Sr3Cu3(PO4)4 (#15) | HSE06 hybrid DFT | max. abs. magnetic moment per Cu atom (within atomic spheres): 0.78 μ_B
AgS2O7 (#2) | HSE06 hybrid DFT | max. abs. magnetic moment per Ag atom (within atomic spheres): 0.58 μ_B